Relaxed structures from a DFT study of Y on W's site at the 1/2⟨111⟩ edge dislocation in W (Im-3m)

They can include metastable forms and reference structures, such as a clean host or a free molecule. Learned potentials proposed many of the starting structures, and made any amorphous part.

The defect in the dipole's cell (W608Y), relaxed in PBEsol with the first 430 atoms held:
609
Lattice="39.8148 0 0 0.4843 31.2347 -2.5757 0 0 7.7272" pbc="T T T"
W 19.298 15.622 -1.289
W 0.711 15.689 -1.291
W 3.355 15.82 -1.294
W 16.659 15.759 -1.286
W 6.01 15.929 -1.294
W 14.012 15.882 -1.284
W 8.679 15.984 -1.291
W 11.351 15.967 -1.287
W 0.592 20.234 -1.29
W 3.272 20.339 -1.292
W 16.762 20.297 -1.286
W 5.967 20.417 -1.292
W 11.377 20.444 -1.288
W 14.076 20.389 -1.286
W 8.672 20.455 -1.29
W 0.388 24.712 -1.285
W 3.152 24.807 -1.289
W 16.925 24.777 -1.291
W 5.909 24.88 -1.291
W 8.663 24.918 -1.29
W 11.415 24.911 -1.289
W 14.168 24.861 -1.289
W 37.164 28.962 -1.287
W 40.011 29.091 -1.287
W 3.028 29.21 -1.289
W 17.08 29.177 -1.29
W 5.849 29.31 -1.29
W 14.257 29.289 -1.29
W 8.653 29.368 -1.291
W 11.45 29.361 -1.29
W 5.374 9.097 -0.057
W 7.901 9.272 -0.063
W 0.574 0.068 -0.001
W 17.627 0.074 -0.002
W 3.426 0.197 -0.001
W 14.772 0.211 -0.003
W 6.273 0.311 -0.003
W 11.928 0.324 0
W 9.102 0.365 -0.002
W 26.237 4.12 -0.001
W 29.012 4.095 0
W 31.789 4.123 0.001
W 23.455 4.192 0
W 34.573 4.195 0
W 20.657 4.295 0.002
W 37.372 4.295 -0.003
W 0.37 4.408 -0.006
W 17.84 4.415 0.005
W 3.21 4.536 -0.01
W 14.991 4.553 0.006
W 6.105 4.687 -0.01
W 12.079 4.715 -0.001
W 9.093 4.819 0
W 23.569 8.638 -0.002
W 26.292 8.576 -0.002
W 29.019 8.553 -0.001
W 31.748 8.574 0.001
W 34.474 8.634 0.002
W 20.855 8.729 0.001
W 37.193 8.722 -0.002
W 18.154 8.838 0.008
W 39.901 8.827 -0.008
W 2.76 8.949 -0.023
W 15.489 8.968 0.026
W 10.375 9.293 0.041
W 37.052 13.234 0.002
W 21.007 13.252 -0.003
W 18.364 13.384 -0.001
W 39.701 13.363 0
W 2.523 13.502 -0.004
W 15.731 13.528 0.002
W 5.157 13.643 -0.005
W 7.801 13.742 -0.004
W 13.098 13.666 0.002
W 10.452 13.753 0
W 39.592 17.923 -0.003
W 2.43 18.047 -0.005
W 5.097 18.148 -0.005
W 15.82 18.071 0.002
W 7.779 18.21 -0.003
W 10.468 18.217 0
W 13.151 18.166 0.002
W 39.41 22.452 0.003
W 2.308 22.552 -0.002
W 5.031 22.632 -0.004
W 15.933 22.578 -0.001
W 7.758 22.681 -0.003
W 10.486 22.687 -0.001
W 13.212 22.651 0
W 39.164 26.873 0.003
W 2.158 26.983 0
W 16.072 27.02 -0.002
W 4.952 27.076 -0.002
W 7.733 27.134 -0.003
W 10.508 27.145 -0.002
W 13.285 27.104 -0.001
W 21.919 31.124 0
W 36.119 31.087 -0.002
W 38.972 31.217 -0.001
W 12.895 9.13 0.063
W 7.845 6.914 1.249
W 25.276 1.925 1.288
W 28.078 1.872 1.288
W 30.875 1.887 1.288
W 22.458 2.027 1.288
W 33.685 1.962 1.288
W 36.509 2.071 1.286
W 19.623 2.152 1.289
W 39.346 2.193 1.285
W 2.385 2.325 1.284
W 16.77 2.29 1.288
W 13.895 2.44 1.286
W 5.261 2.468 1.286
W 8.141 2.579 1.282
W 11.014 2.568 1.288
W 28.098 6.325 1.287
W 30.85 6.332 1.288
W 22.591 6.436 1.289
W 25.346 6.362 1.287
W 33.605 6.383 1.288
W 19.829 6.534 1.292
W 36.365 6.465 1.286
W 17.058 6.646 1.3
W 39.13 6.564 1.281
W 2.091 6.674 1.271
W 4.908 6.789 1.259
W 14.248 6.765 1.31
W 11.331 6.902 1.325
W 25.418 10.831 1.284
W 28.12 10.79 1.286
W 30.826 10.796 1.288
W 33.528 10.847 1.29
W 22.728 10.913 1.284
W 36.219 10.936 1.29
W 20.054 11.022 1.287
W 38.894 11.047 1.287
W 17.401 11.149 1.293
W 1.731 11.175 1.279
W 4.355 11.326 1.27
W 14.775 11.3 1.302
W 6.958 11.479 1.267
W 9.565 11.543 1.288
W 12.173 11.461 1.306
W 38.766 15.598 1.287
W 1.592 15.734 1.284
W 17.539 15.714 1.289
W 14.896 15.844 1.292
W 4.239 15.86 1.281
W 12.24 15.945 1.29
W 6.899 15.955 1.283
W 9.57 15.986 1.287
W 1.483 20.271 1.284
W 4.169 20.369 1.283
W 6.868 20.435 1.285
W 12.278 20.431 1.289
W 14.973 20.361 1.29
W 9.574 20.457 1.287
W 1.309 24.746 1.289
W 4.072 24.835 1.286
W 15.086 24.836 1.286
W 6.828 24.898 1.285
W 9.58 24.921 1.286
W 12.332 24.899 1.287
W 38.115 29.006 1.289
W 1.141 29.131 1.288
W 18.025 29.135 1.285
W 3.97 29.246 1.286
W 6.786 29.336 1.285
W 12.383 29.343 1.285
W 15.196 29.255 1.286
W 9.586 29.374 1.285
W 3.644 8.994 2.544
W 6.228 9.16 2.504
W 8.746 9.3 2.54
W 18.579 0.028 2.575
W 1.525 0.112 2.575
W 4.377 0.238 2.574
W 15.724 0.166 2.573
W 7.218 0.338 2.571
W 12.874 0.291 2.574
W 10.042 0.362 2.574
W 27.163 4.106 2.575
W 29.937 4.099 2.576
W 32.716 4.143 2.576
W 24.384 4.164 2.575
W 35.505 4.226 2.575
W 21.591 4.258 2.577
W 38.308 4.331 2.572
W 1.313 4.449 2.568
W 18.781 4.373 2.579
W 15.946 4.505 2.583
W 4.167 4.583 2.566
W 7.089 4.737 2.574
W 13.058 4.661 2.581
W 10.076 4.81 2.566
W 24.476 8.614 2.573
W 27.2 8.563 2.574
W 29.928 8.555 2.576
W 32.656 8.59 2.577
W 21.758 8.696 2.575
W 35.381 8.661 2.577
W 19.052 8.8 2.581
W 38.098 8.755 2.572
W 0.982 8.865 2.564
W 16.375 8.921 2.593
W 13.754 9.07 2.625
W 11.222 9.255 2.642
W 21.891 13.211 2.572
W 35.28 13.158 2.579
W 19.244 13.339 2.574
W 37.936 13.276 2.577
W 0.766 13.408 2.574
W 16.608 13.479 2.577
W 3.401 13.55 2.571
W 13.976 13.623 2.578
W 6.037 13.683 2.571
W 11.336 13.732 2.577
W 8.685 13.758 2.573
W 0.66 17.966 2.572
W 16.705 18.033 2.577
W 3.317 18.084 2.57
W 14.043 18.138 2.578
W 5.99 18.174 2.571
W 8.675 18.219 2.573
W 11.364 18.205 2.576
W 0.498 22.487 2.577
W 16.838 22.548 2.574
W 3.215 22.581 2.572
W 14.12 22.63 2.576
W 5.939 22.653 2.572
W 8.667 22.688 2.573
W 11.395 22.68 2.575
W 40.102 26.911 2.577
W 3.09 27.016 2.574
W 17.005 26.986 2.572
W 5.88 27.1 2.573
W 8.658 27.144 2.573
W 11.433 27.137 2.574
W 14.212 27.08 2.574
W 37.07 31.13 2.574
W 20.015 31.216 2.575
W 3.022 6.712 3.841
W 5.87 6.835 3.829
W 5.223 11.382 3.842
W 7.826 11.514 3.846
W 26.212 1.9 3.864
W 29.01 1.869 3.864
W 31.81 1.906 3.864
W 23.399 1.989 3.863
W 34.625 1.996 3.863
W 20.57 2.109 3.864
W 37.454 2.111 3.861
W 0.48 2.236 3.86
W 17.724 2.243 3.864
W 3.342 2.372 3.86
W 14.856 2.39 3.862
W 6.223 2.512 3.862
W 11.973 2.532 3.86
W 9.099 2.584 3.859
W 26.263 6.345 3.862
W 29.015 6.322 3.863
W 31.768 6.345 3.864
W 23.51 6.408 3.863
W 34.524 6.407 3.863
W 20.75 6.499 3.866
W 37.286 6.497 3.86
W 0.238 6.599 3.854
W 17.984 6.607 3.872
W 15.193 6.724 3.884
W 8.96 6.919 3.85
W 12.319 6.864 3.899
W 26.318 10.813 3.861
W 29.022 10.786 3.862
W 31.728 10.808 3.864
W 23.624 10.882 3.859
W 34.427 10.874 3.866
W 20.943 10.983 3.861
W 37.113 10.971 3.865
W 18.283 11.105 3.866
W 39.78 11.088 3.86
W 2.609 11.222 3.852
W 15.648 11.246 3.874
W 13.041 11.413 3.883
W 10.437 11.53 3.874
W 37.005 15.508 3.865
W 39.646 15.643 3.862
W 18.419 15.668 3.863
W 2.473 15.778 3.858
W 15.778 15.802 3.867
W 5.124 15.897 3.857
W 13.127 15.916 3.867
W 7.788 15.974 3.86
W 10.46 15.981 3.864
W 39.518 20.195 3.863
W 2.377 20.306 3.859
W 15.868 20.331 3.865
W 5.068 20.395 3.859
W 7.77 20.447 3.861
W 13.178 20.412 3.865
W 10.476 20.453 3.863
W 39.28 24.678 3.868
W 2.231 24.778 3.863
W 16.005 24.808 3.861
W 4.99 24.859 3.861
W 7.746 24.911 3.861
W 10.498 24.919 3.862
W 13.25 24.882 3.862
W 39.063 29.049 3.864
W 18.971 29.092 3.86
W 2.086 29.171 3.863
W 16.137 29.217 3.861
W 4.91 29.28 3.861
W 13.319 29.319 3.861
W 7.72 29.356 3.861
W 10.518 29.371 3.861
W 16.676 0.12 5.149
W 5.325 0.277 5.149
W 13.822 0.253 5.149
W 8.161 0.356 5.148
W 36.438 4.259 5.149
W 39.246 4.369 5.146
W 2.259 4.491 5.142
W 5.133 4.634 5.141
W 11.078 4.768 5.137
W 25.384 8.593 5.149
W 39.001 8.79 5.146
W 1.873 8.905 5.135
W 4.513 9.043 5.108
W 7.064 9.223 5.073
W 20.125 13.295 5.148
W 1.645 13.455 5.149
W 4.278 13.598 5.146
W 6.918 13.717 5.147
W 38.711 17.879 5.149
W 1.544 18.008 5.147
W 4.206 18.118 5.146
W 6.884 18.195 5.147
W 4.122 22.608 5.147
W 6.848 22.669 5.148
W 17.939 26.949 5.147
W 6.806 27.119 5.148
W 9.583 27.148 5.149
W 15.141 27.052 5.149
W 39.438 0.025 5.15
W 2.475 0.155 5.151
W 10.984 0.347 5.151
W 25.311 4.14 5.151
W 28.088 4.098 5.151
W 30.863 4.108 5.152
W 22.524 4.224 5.152
W 33.644 4.167 5.151
W 19.72 4.334 5.154
W 16.896 4.459 5.158
W 14.028 4.606 5.156
W 8.095 4.783 5.159
W 28.11 8.556 5.15
W 30.838 8.562 5.152
W 33.565 8.611 5.153
W 22.663 8.666 5.15
W 36.287 8.69 5.151
W 19.952 8.763 5.154
W 17.263 8.878 5.163
W 14.616 9.017 5.187
W 12.057 9.2 5.225
W 9.556 9.3 5.156
W 36.167 13.195 5.154
W 38.819 13.319 5.152
W 17.486 13.431 5.151
W 14.854 13.577 5.154
W 12.218 13.703 5.154
W 9.568 13.762 5.15
W 17.589 17.992 5.153
W 14.932 18.106 5.154
W 9.572 18.221 5.15
W 12.259 18.189 5.153
W 1.403 22.52 5.151
W 15.027 22.606 5.151
W 9.577 22.69 5.15
W 12.304 22.668 5.151
W 38.225 26.834 5.155
W 1.223 26.947 5.152
W 4.022 27.047 5.15
W 12.358 27.123 5.15
W 35.168 31.045 5.15
W 20.968 31.17 5.151
W 38.021 31.173 5.15
W 27.145 1.883 6.44
W 29.943 1.875 6.44
W 32.746 1.932 6.439
W 24.338 1.955 6.439
W 35.567 2.032 6.438
W 21.515 2.067 6.44
W 18.675 2.197 6.44
W 38.399 2.151 6.436
W 1.431 2.28 6.436
W 15.814 2.339 6.439
W 4.301 2.42 6.437
W 12.933 2.49 6.436
W 7.182 2.55 6.436
W 10.057 2.582 6.439
W 27.181 6.332 6.438
W 29.933 6.325 6.439
W 24.428 6.383 6.439
W 32.686 6.362 6.44
W 35.444 6.435 6.438
W 21.671 6.467 6.441
W 38.208 6.53 6.435
W 1.163 6.636 6.426
W 18.907 6.569 6.446
W 3.961 6.749 6.413
W 6.849 6.882 6.393
W 27.219 10.799 6.437
W 29.924 10.788 6.439
W 32.629 10.825 6.441
W 21.835 10.947 6.436
W 24.52 10.855 6.435
W 35.324 10.903 6.442
W 38.005 11.008 6.439
W 0.849 11.131 6.433
W 19.167 11.063 6.44
W 16.523 11.196 6.447
W 3.483 11.273 6.424
W 6.089 11.435 6.417
W 8.694 11.537 6.429
W 37.886 15.553 6.44
W 16.128 6.685 6.456
W 13.293 6.811 6.466
W 10.273 6.922 6.451
W 13.906 11.357 6.457
W 11.304 11.501 6.455
W 27.305 19.74 -1.297
W 29.913 19.697 -1.29
W 32.535 19.771 -1.274
W 24.704 19.893 -1.301
W 22.081 20.048 -1.296
W 35.131 19.956 -1.28
W 37.757 20.107 -1.284
W 19.432 20.18 -1.289
W 31.683 24.337 -1.251
W 25.288 24.436 -1.319
W 34.616 24.485 -1.269
W 22.459 24.558 -1.306
W 37.431 24.607 -1.277
W 19.684 24.672 -1.294
W 28.528 28.675 -1.287
W 31.407 28.685 -1.285
W 25.638 28.78 -1.279
W 34.287 28.813 -1.287
W 22.765 28.912 -1.288
W 19.914 29.049 -1.291
W 28.225 24.476 -1.145
W 26.568 22.063 -0.05
W 29.022 13.02 -0.003
W 31.711 13.043 0.001
W 23.664 13.138 -0.005
W 26.337 13.057 -0.004
W 34.391 13.119 0.002
W 29.037 17.475 -0.002
W 31.685 17.508 -0.001
W 26.388 17.55 -0.011
W 34.328 17.626 -0.001
W 23.749 17.673 -0.006
W 21.115 17.814 -0.002
W 36.957 17.78 -0.001
W 18.473 17.948 0.001
W 29.101 21.987 0.003
W 23.987 22.231 -0.025
W 34.112 22.18 0.038
W 36.734 22.334 0.015
W 21.338 22.364 -0.016
W 18.643 22.478 -0.003
W 30.474 26.456 0.004
W 27.446 26.551 0.031
W 33.442 26.59 0.005
W 24.533 26.656 -0.009
W 36.328 26.747 0.005
W 21.685 26.788 -0.009
W 18.872 26.91 -0.005
W 27.607 30.909 0.001
W 30.435 30.887 0.001
W 24.761 31.004 0.003
W 33.269 30.961 0.001
W 31.58 21.977 0.056
W 25.47 15.329 1.281
W 28.135 15.265 1.283
W 30.809 15.258 1.287
W 33.475 15.335 1.29
W 22.82 15.444 1.283
W 36.126 15.458 1.29
W 20.179 15.576 1.286
W 28.178 19.717 1.269
W 30.798 19.7 1.283
W 25.564 19.836 1.273
W 33.4 19.831 1.299
W 22.956 20.002 1.278
W 36.003 20.009 1.295
W 20.317 20.138 1.284
W 38.638 20.151 1.289
W 17.654 20.259 1.289
W 26.212 24.417 1.251
W 29.384 24.38 1.339
W 32.696 24.385 1.311
W 23.383 24.522 1.266
W 35.566 24.528 1.304
W 20.605 24.634 1.278
W 38.356 24.644 1.294
W 17.844 24.743 1.284
W 29.484 28.672 1.291
W 32.363 28.723 1.289
W 26.593 28.755 1.307
W 23.717 28.868 1.288
W 35.246 28.862 1.288
W 20.861 29.004 1.285
W 29.922 21.935 2.534
W 27.396 22.027 2.453
W 24.855 22.184 2.532
W 27.231 13.038 2.572
W 29.919 13.022 2.574
W 24.553 13.106 2.57
W 32.607 13.062 2.577
W 27.263 17.511 2.565
W 29.916 17.479 2.576
W 32.569 17.54 2.574
W 24.628 17.626 2.568
W 35.206 17.676 2.575
W 21.992 17.765 2.572
W 37.836 17.829 2.574
W 19.355 17.905 2.576
W 32.425 22.045 2.624
W 34.979 22.237 2.607
W 22.224 22.322 2.56
W 19.545 22.441 2.568
W 37.626 22.376 2.583
W 28.477 26.494 2.606
W 31.478 26.495 2.568
W 25.493 26.619 2.567
W 34.412 26.647 2.58
W 22.629 26.746 2.566
W 37.278 26.791 2.581
W 19.808 26.87 2.57
W 28.553 30.892 2.579
W 31.378 30.903 2.579
W 25.71 30.965 2.579
W 34.216 30.999 2.576
W 22.863 31.084 2.578
W 29.056 19.683 3.836
W 26.444 19.8 3.845
W 23.826 19.94 3.847
W 27.167 24.426 3.778
W 24.318 24.49 3.837
W 26.357 15.3 3.857
W 29.026 15.255 3.86
W 31.697 15.279 3.863
W 23.701 15.402 3.858
W 34.36 15.371 3.866
W 21.059 15.532 3.861
W 31.664 19.732 3.864
W 34.264 19.892 3.875
W 21.2 20.096 3.859
W 36.878 20.06 3.867
W 18.543 20.22 3.863
W 30.71 24.318 3.859
W 33.672 24.439 3.886
W 21.529 24.594 3.852
W 36.502 24.569 3.877
W 18.763 24.708 3.858
W 27.561 28.706 3.874
W 30.447 28.667 3.87
W 24.674 28.823 3.87
W 33.327 28.764 3.865
W 36.204 28.912 3.865
W 21.813 28.958 3.862
W 28.126 13.027 5.148
W 25.444 13.079 5.147
W 22.778 13.175 5.147
W 28.149 17.489 5.145
W 25.503 17.58 5.142
W 22.871 17.719 5.147
W 25.668 22.108 5.088
Y 28.302 22.143 5.077
W 23.115 22.274 5.128
W 20.437 22.403 5.143
W 17.743 22.513 5.148
W 26.466 26.575 5.15
W 23.581 26.701 5.145
W 20.745 26.829 5.145
W 30.815 13.029 5.151
W 33.499 13.089 5.154
W 30.804 17.483 5.151
W 33.449 17.581 5.151
W 36.081 17.73 5.151
W 20.235 17.86 5.151
W 30.821 21.895 5.163
W 33.266 22.118 5.202
W 35.863 22.287 5.172
W 38.516 22.415 5.157
W 29.485 26.431 5.159
W 32.466 26.537 5.159
W 35.374 26.698 5.158
W 26.66 30.931 5.155
W 29.494 30.881 5.153
W 32.322 30.927 5.154
W 23.814 31.042 5.154
W 27.246 15.279 6.433
W 29.917 15.253 6.437
W 32.588 15.302 6.44
W 24.587 15.367 6.434
W 35.244 15.414 6.442
W 21.939 15.487 6.436
